Task: estimate the r2SCAN+rVV10//rev-vdW-DF2 result for the reaction CH3C(O)CHCHCHCHCH* + O* → CH2C(O)CHCHCHCHCH* + OH* on Mo(110) (remark: not checked against measurements).
Answer: energy change of the surface reaction, each species adsorbed on its own 0.48 eV